We ran DFT (r2SCAN) on MgCdZn<sub>2</sub>S<sub>4</sub> [P-42m, No. 111] (remark: without LO-TO splitting) and found that its highest zone-center phonon is 357 cm-1. We ran DFT (PBEsol) on Zr<sub>3</sub>Pt<sub>3</sub>GeSi<sub>2</sub> [Imm2, No. 44] and found that its formation energy is -1.06 eV/atom.